Computed values

4H-SiC (P63mc) with S on 1.56% of the Si sites (7.6×10²⁰ cm⁻³), periodic array of neutral dopants, site beside 4 C (hexagonal), at the undoped r2SCAN lattice, lowest competing form, moved to the site beside 4 C (quasi-cubic), site symmetry m by r2SCAN (remark: not checked against measurements) -> energy relative to the preferred form with site symmetry m 0.00 eV, ⟨d_NN⟩ around S 1.992 Å, minimum nearest-neighbour distance of S 1.808 Å, largest first-shell S–neighbor separation 2.539 Å, S off-center displacement 0.24 Å